Computed values

crystal & case & functional & remark & transition level above valence band of Si0.25Ge0.75 (+1/-1) [eV] \\
\hline
F added to a regular Si-Si bond near the interface of SiO$_2$ on unstrained Si$_{0.25}$Ge$_{0.75}$(001) & distance from interface 2 into the Si$_{0.25}$Ge$_{0.75}$: 0.7 Å & HISS & one site in one model; the passivant doesn't stay bonded at the defect; the defect moves or rebonds away from this site; the same calculation in HSE06 missed its lab check & 0.39 \\